Simulation summary

EAM (force field) run on orthorhombic Ni3Pd3Fe2 (space group Pmmm, no. 47), ε_biax = -1% in the (001) plane finished: V/N = 12.7 Å³/atom
HSE06+D3(BJ) run on W3MoSe8 (space group P-6m2) (remark: doubtful: it includes the strain energy of another functional's geometry) finished: enthalpy of formation = -0.65 eV/atom
r²SCAN-L run on monoclinic Cd4Pd2CaSrSi2 (space group C2, no. 5) finished: average DOS within approximately ±0.2 eV of the Fermi level = 0.496 states/eV per atom
RPA@r²SCAN run on rhombohedral Ni3PtS6 (space group R3, no. 146) finished: enthalpy of formation = -0.38 eV/atom
DFT (LDA) run on tetragonal RuMn4Nb5 (space group P4/mmm, no. 123) finished: average DOS within approximately ±0.2 eV of the Fermi level = 0.548 states/eV per atom
HLE16 run on triclinic C2H6N10O2 (space group P-1, no. 2) (remark: doubtful) finished: average electron effective mass = 6.90 m_0
rev-vdW-DF2 run on trigonal Zr2Sn3SSe9 (space group P3m1, no. 156), under uniaxial strain of +3% in the [11-20] direction, other dimensions fixed finished: elastic strain energy = 6.958 meV atom⁻¹, applied uniaxial stress (σ > 0 for tension) = 2.861 GPa
DFT-HSE06 run on AgTlSiSe4 (space group I-4) (remark: doubtful) finished: harmonic average of the effective mass of holes over crystal directions = 0.453 m_0
r²SCAN+rVV10 run on rhombohedral NiCoMn5 (space group R3m, no. 160), ε_biax = -1% in the (0001) plane finished: average DOS within approximately ±0.2 eV of the Fermi level = 1.313 states/eV per atom, elastic strain energy = 4.239 meV atom⁻¹, mean in-plane stress (negative in compression) = -6.984 GPa
PBE0 run on rhombohedral Mg4HgSe2Te3 (space group R3m, no. 160), uniaxially strained by +1.6% along [11-20] finished: calculated direct gap Eg,dir = 2.156 eV
DFT-r2SCAN run on tetragonal PtIrZn6 (space group P4/mmm, no. 123) finished: V/N = 13.8 Å³/atom
vdW-DF-cx run on Co3Ni2 (space group P4/mmm) (remark: doubtful: it includes the strain energy of another functional's geometry) finished: enthalpy of formation = 0.01 eV/atom
DFT-r2SCAN run on rhombohedral Sn3Y5N8 (space group R-3m, no. 166) finished: enthalpy of formation = -0.91 eV/atom
DFT-HSE06 run on PtBiS (space group P213) finished: calculated band gap Eg = 0.00 eV
SevenNet-l3i5 (machine-learned potential) run on rhombohedral ZrAl2BaO6 (space group R32, no. 155) finished: minimum optical phonon frequency ω_min at the Γ point (imaginary modes negative) = -228.9 cm-1
r²SCAN0 run on trigonal CaBNO5 (space group P3_121, no. 152) finished: calculated direct gap Eg,dir = 6.334 eV
DFT-HSE06 run on Pd3Al (space group Cmmm) (remark: doubtful) finished: Fermi velocity averaged over the Fermi surface = 5.514 10⁵ m/s
DFT-HSE06 run on orthorhombic gallium tantalate (space group Cmmm, no. 65) finished: Debye temperature derived from elastic moduli = 557.4 K
B1WC run on rhombohedral NiPbC2O6 (space group R-3m, no. 166) finished: largest local magnetic moment (spin contribution) = 1.729 Bohr magnetons
DFT-r2SCAN run on Ti2MnPd2CoAl2 (space group P-4m2) finished: average DOS within approximately ±0.2 eV of the Fermi level = 0.374 states/eV per atom, spin polarisation near the Fermi level = 19.11 %
DFT-HSE06 run on rhombohedral lithium scandate (space group R-3m, no. 166) finished: average electron effective mass = 0.58 m_0
DFT-r2SCAN run on hexagonal Mn2Ge (space group P6_3/mmc, no. 194) finished: magnetic moment per atom = 1.95 Bohr magnetons per atom
DFT (LDA) run on monoclinic acetonitrile (space group P2_1/c, no. 14), at 1.5 GPa finished: calculated direct gap Eg,dir = 5.845 eV
DFT-PBEsol run on cubic WCr6Si (space group Pm-3, no. 200) finished: enthalpy of formation = -0.05 eV/atom
AM05 run on monoclinic Cr2CaS4 (space group P2/m, no. 10), parallel spins finished: largest local magnetic moment (spin contribution) = 2.841 Bohr magnetons
SevenNet-l3i5 (machine-learned potential) run on orthorhombic Al5Pt3 (space group Cmmm, no. 65) finished: bulk modulus K = 145 GPa
DFT-HSE06 run on In2AgSb (space group Amm2) (remark: doubtful: it includes the strain energy of another functional's geometry) finished: enthalpy of formation = 0.04 eV/atom
DFT-r2SCAN run on tetragonal Al5N3P2 (space group I4/mmm, no. 139), in the unit cell of Al5N3As2 finished: mean nearest-neighbor separation = 2.041 Å, average distance from the P site to its 4 nearest neighbors = 2.339 Å
DFT-HSE06 run on orthorhombic Zn3CdMgSe5 (space group Imm2, no. 44) finished: enthalpy of formation = -0.94 eV/atom
DFT-PBEsol run on rhombohedral MgSrS2O8 (space group R-3, no. 148) finished: bulk modulus K = 61 GPa
DFT-PBEsol run on Sc2Cu9Ga (space group P4/mmm) finished: minimum optical phonon frequency ω_min at the Γ point (imaginary modes negative) = 55.73 cm-1
GW (G0W0@PBE) run on orthorhombic Ti2PbBaO6 (space group Pmm2, no. 25) finished: calculated band gap Eg = 4.02 eV